Calculated properties

At the DFT (r2SCAN) level, a neutral silicon vacancy defect (site 1 of 2) in W$_2$TiSi$_2$C$_5$ [P3m1] (pure-element reservoirs, 40-atom supercell) shows an E$_f$ of 4.48 eV.

At the hybrid DFT (HSE06) level, a neutral N interstitial in Ag3In4Sn [P3m1] (32-atom cell) (remark: doubtful) shows an electronic density of states near the Fermi level (within about 0.4 eV) of 0.321 states/eV per atom.

At the DFT (r2SCAN) level, a phosphorus substitutional on oxygen (site 1 of 3) in Mg$_5$ZnO$_6$ [R32] (site fraction 1/24) shows a substitution energy E$_{sub}$ of 8.79 eV.

At the PBEsol+DMFT level, a neutral iron antisite on the chromium site in Mn$_2$Cr$_3$FeO$_8$ [R$\bar{3}$m] (supercell size: 28 atoms) shows a largest paramagnetic-state d-shell local moment at long times of 4.792 μB and a max. instantaneous d moment of 4.813 μB.

According to DFT (PBEsol), a silicon substitutional on gallium (next to 4 Sb) in Ga$_6$AsSb$_5$ [C2] (site fraction 1/24) has a unit-cell edge length a of 6.040 Å, a b of 18.15 Å, a length of lattice vector c of 6.046 Å, an average bond length at the dopant site (4 nearest neighbors) of 2.611 Å and a relative variation of the volume per atom of 0.241 %.

According to r2SCAN+rVV10, a neutral iron vacancy defect in FeNbF$_6$ [Fm$\bar{3}$m] (supercell size: 32 atoms) (remark: doubtful: the run may have ended in a false, metastable or unconverged electronic or spin state) has an electronic density of states near the Fermi level (within about 0.4 eV) of 0.331 states/eV per atom and a spin polarisation near the Fermi level of -99.99 %.

At the DFT (r2SCAN) level, a silver substitutional on palladium in SrPdPO$_5$ [C2/c] (site fraction 1/4) shows a unit-cell edge length a of 6.485 Å, a b of 10.41 Å, a length of lattice vector c of 6.777 Å, an average bond length at the dopant site (4 nearest neighbors) of 2.040 Å and a relative variation of the volume per atom of 0.224 %.

At the DFT (PBEsol) level, a neutral vanadium interstitial in Zr$_3$Ti$_3$V$_4$Si$_6$ [Amm2] (supercell size: 32 atoms) shows an electronic density of states near the Fermi level (within about 0.4 eV) of 0.624 states/eV per atom.

According to hybrid DFT (HSE06), a phosphorus substitutional on sulfur (site 1 of 3) in a sheet of Zr$_2$S$_3$Se (site fraction 1/18) has a calculated largest spacing between adjacent energy levels near the Fermi level of 1.431 eV and a calculated energy gap between occupied and unoccupied states of 0.000 eV.

According to DFT (r2SCAN), Zr substituting for Hf in HfMoFe4 [F-43m] (1 in 4) has an electronic density of states near the Fermi level (within about 0.4 eV) of 0.769 states/eV per atom, a spin polarisation near the Fermi level of 39.66 %, a M$_{tot}$ per cell of 38.93 μB and a maximum spin magnetic moment on a single atom of 2.601 μB.

According to DFT (r2SCAN), N substituting for B (site 1 of 3) in YB4 [P4/mbm] (1 in 32) has a unit-cell edge length a of 7.112 Å, a length of lattice vector c of 3.974 Å, an average bond length at the dopant site (5 nearest neighbors) of 1.738 Å and a relative variation of the volume per atom of -0.856 %.

At the HSE06+D3(BJ) level, a neutral hafnium vacancy defect in Hf$_2$Sn$_3$S$_{10}$ [P$\bar{3}$m1] (pure-element reservoirs, 45-atom supercell) (remark: doubtful: it includes the strain energy of another functional's geometry) shows an E$_f$ of 7.82 eV.